DFT results

At the r2SCAN level, the Nb_Sn–v_Sn center in cassiterite (stannic oxide) (most stable geometry for each charge state) (remark: not checked against measurements) shows a relaxation volume of the defect with charge -2, electron chemical potential at the VBM of 6.1 Å³ and a relaxation volume at charge -2, Fermi level at the bottom of the conduction band of -11.0 Å³.
At the HSE06 level, the Cl_i defect in cubic calcium fluoride (lowest-energy structure on the migration pathway) (remark: not checked against measurements) shows a relaxation volume of the defect with charge +1, electron chemical potential at the VBM of 27.8 Å³ and a relaxation volume at charge +1, Fermi level at the bottom of the conduction band of 40.0 Å³.
According to HSE06, the v_O–v_Si center in alpha-quartz silicon dioxide (No. 154) (most stable geometry for each charge state) (remark: depends on the cell's size; not checked against measurements) has a defect relaxation volume for q = 0 of -38.5 Å³, a slope of the defect formation energy versus biaxial strain in the (001) plane (tensile positive) for charge state 0 of -68 meV/%, a strain derivative of the defect formation energy for uniaxial stress along [100] (tensile strain positive), charge state 0, minimum over defect orientations of -132 meV/% and a strain derivative of the defect formation energy for uniaxial stress along [100] (tensile strain positive), charge state 0, maximum over defect orientations of 100 meV/%.
According to r2SCAN, S at a vacancy trap on the Rh sublattice of cubic rhodium aluminide (No. 221) (S coordinated by 8 Al and 5 Rh) (remark: rough, from a coarse k-mesh) has a relaxation volume ΔV_rel of 6.0 Å³.
At the HSE06 level, Ca on Ga's site next to Cl on O's site in β-Ga2O3 (C2/m) (in its lowest form at each charge) (remark: not checked against measurements) shows a relaxation volume of the defect with charge +1, electron chemical potential at the VBM of 23.3 Å³ and a relaxation volume at charge +1, Fermi level at the bottom of the conduction band of 30.7 Å³.
According to DD-r²SCAN, the Al_Si–F_C center in 4H-silicon carbide (No. 186) (most stable geometry for each charge state) (remark: not checked against measurements) has a defect relaxation volume for q = 0 of 7.0 Å³, a slope of the defect formation energy versus biaxial strain in the (001) plane (tensile positive) for charge state 0 of -78 meV/%, a strain derivative of the defect formation energy for uniaxial stress along [100] (tensile strain positive), charge state 0, minimum over defect orientations of -79 meV/% and a strain derivative of the defect formation energy for uniaxial stress along [100] (tensile strain positive), charge state 0, maximum over defect orientations of 65 meV/%.
At the HSEsol level, Sc on Mg's site next to a vacancy of Mg in MgO (Fm-3m) (in its lowest form at each charge) (remark: not checked against measurements) shows a relaxation volume of the defect with charge +1, electron chemical potential at the VBM of 4.9 Å³ and a relaxation volume at charge +1, Fermi level at the bottom of the conduction band of 15.0 Å³.
According to HSE06, the La_Zr–v_O center in tetragonal zirconium orthosilicate (No. 141) (most stable geometry for each charge state) (remark: not checked against measurements) has a relaxation volume of the defect with charge +1, electron chemical potential at the VBM of 14.0 Å³, a relaxation volume at charge +1, Fermi level at the bottom of the conduction band of 18.4 Å³, a change in formation energy per unit tensile biaxial strain in the (001) plane for charge state +1 with the Fermi level at the valence band maximum of -181 meV/%, a lowest slope of formation energy vs. tensile strain among defect orientations, uniaxial stress along [100], charge +1, Fermi level at the valence band maximum of -105 meV/% and a max ∂E_form/∂ε for [100] uniaxial stress, tension positive, maximum taken over orientations, charge state q = +1, εF = VBM of -68 meV/%.